Computed values

an extra Re atom in amorphous Ta50Si20N30, relaxed from the largest voids, mean over sites; PBEsol on r2SCAN geometries (remark: not checked against measurements; a learned potential made the glass; an estimate, as the glass settled further at some sites); solution energy relative to bulk Re 0.91 eV
Mo₃Si [Pm3̄n], point defect Ti_Mo; RPBE on r2SCAN geometries (remark: not checked against measurements); Ti impurity formation energy, referenced to bulk Ti and bulk Mo -0.81 eV
amorphous SiO2 of ordinary density, built by bond switching, one NO molecule, at one cell's lowest site, centred 3.2 Å from the nearest atom of the undisturbed glass, closest contact O to O 3.16 Å; r2SCAN on r2SCAN+rVV10 geometries (remark: not checked against measurements; the glass is a bond-switching model; the search can miss sites where the gas takes an electron or reacts); solution energy (relative to the free gas, negative if bound) -0.12 eV
vitreous Al₃O₃N, one Ne atom, at the minimum-energy site of one simulation cell, centre 2.24 Å from the closest atom of the guest-free glass, closest contact Ne···O = 2.38 Å; rev-vdW-DF2 on r2SCAN+rVV10 geometries (remark: not checked against measurements; a learned potential made the glass); solution energy (relative to the free gas, negative if bound) 0.99 eV
TaN [P-6m2], Cr on Ta's site; RPBE on r2SCAN geometries (remark: not checked against measurements); Cr impurity formation energy, referenced to bulk Cr and bulk Ta 1.86 eV
NbN [P-6m2], Be on N's site, rich limits set by the pure elements or spontaneous vacancies, ignoring other compounds; RPBE on r2SCAN geometries (remark: not checked against measurements); heat of solution of bulk beryllium at the Nb-rich limit 3.21 eV; heat of solution of bulk beryllium at the N-rich limit 5.12 eV
an extra In atom in amorphous W50Si20N30, relaxed from the largest voids, mean over sites; PBEsol on r2SCAN geometries (remark: not checked against measurements; a learned potential made the glass; an estimate, as the glass settled further at some sites; the glass settled further at some sites); solution energy relative to bulk In 0.98 eV
ScAl [Pm3̄m], point defect Bi_Sc, Δμi ≤ 0 and vacancy E_f ≥ 0 as the only bounds on the rich limits, no limits from other compounds; RPBE on r2SCAN geometries (remark: not checked against measurements; may not be converged with the cell's size); heat of solution of bulk bismuth at the Sc-rich limit 2.19 eV; heat of solution of bulk bismuth at the Al-rich limit 1.33 eV
interstitial P in amorphous Cu₅₀Zr₅₀, largest-void insertion with ionic relaxation, mean of the per-site values; RPBE on r2SCAN geometries (remark: not checked against measurements; a learned potential made the glass); solution energy relative to bulk P -2.22 eV
Ti₂N [P4₂/mnm], point defect Na_Ti; RPBE on r2SCAN geometries (remark: not checked against measurements); Na impurity formation energy, referenced to bulk Na and bulk Ti 3.66 eV
V₂AlC [P6₃/mmc], point defect Mn_Al; PBEsol on r2SCAN geometries (remark: not checked against measurements); Mn impurity formation energy, referenced to bulk Mn and bulk Al 1.25 eV
Ni₃Si [Pm3̄m], point defect Mn_Si; DFT (r2SCAN) (remark: not checked against measurements); Mn impurity formation energy, referenced to bulk Mn and bulk Si 1.39 eV
TaSi₂ [P6₂22], point defect Cr_Si, Δμi ≤ 0 and vacancy E_f ≥ 0 as the only bounds on the rich limits, no limits from other compounds; optB86b-vdW on r2SCAN geometries (remark: not checked against measurements); heat of solution of bulk chromium at the Ta-rich limit 1.05 eV; heat of solution of bulk chromium at the Si-rich limit 1.73 eV
Ni₂Si [Pnma], point defect Co_Si; RPBE on r2SCAN geometries (remark: not checked against measurements); Co impurity formation energy, referenced to bulk Co and bulk Si 1.83 eV
PtAl₂ [Fm3̄m], point defect Sn_Al; optB86b-vdW on r2SCAN geometries (remark: not checked against measurements); Sn impurity formation energy, referenced to bulk Sn and bulk Al 0.85 eV
NbAl₃ [I4/mmm], point defect Fe_Al, most favorable crystallographically distinct site; RPBE on r2SCAN geometries (remark: not checked against measurements); Fe impurity formation energy, referenced to bulk Fe and bulk Al 1.12 eV
MoP [P6̄m2], point defect Zr_Mo; DFT (r2SCAN) (remark: not checked against measurements); Zr impurity formation energy, referenced to bulk Zr and bulk Mo -0.74 eV
NiSi₂ [Fm3̄m], point defect Os_Ni; optB86b-vdW on r2SCAN geometries (remark: not checked against measurements); Os impurity formation energy, referenced to bulk Os and bulk Ni -0.02 eV
Ti₂CN [I4₁/amd], point defect Ptᵢ, alloy with ordered site occupancies; PBEsol on r2SCAN geometries (remark: not checked against measurements; it pushes an atom of N off its site); solution energy of Pt relative to bulk Pt 9.22 eV
Ag [Fm3̄m], point defect Fe_Ag; DFT (r2SCAN) (remark: not checked against measurements); solution energy of Fe relative to bulk Fe 1.22 eV
interstitial Sb in amorphous Ti₃₈B₂₅N₃₇, largest-void insertion with ionic relaxation, mean of the per-site values; PBEsol on r2SCAN geometries (remark: not checked against measurements; a learned potential made the glass); solution energy relative to bulk Sb 1.60 eV
Ti₅Si₃ [P6₃/mcm], point defect Ca_Ti, most favorable crystallographically distinct site; PBEsol on r2SCAN geometries (remark: not checked against measurements); Ca impurity formation energy, referenced to bulk Ca and bulk Ti 1.99 eV
AuAl₂ [Fm3̄m], point defect K_Au, Δμi ≤ 0 and vacancy E_f ≥ 0 as the only bounds on the rich limits, no limits from other compounds; DFT (r2SCAN) (remark: not checked against measurements); heat of solution of bulk potassium at the Au-rich limit 5.50 eV; heat of solution of bulk potassium at the Al-rich limit 4.05 eV
W₂C [P3̄1m], point defect Pd_W, Δμi ≤ 0 and vacancy E_f ≥ 0 as the only bounds on the rich limits, no limits from other compounds; PBEsol on r2SCAN geometries (remark: not checked against measurements); heat of solution of bulk palladium at the W-rich limit 1.17 eV; heat of solution of bulk palladium at the C-rich limit 1.07 eV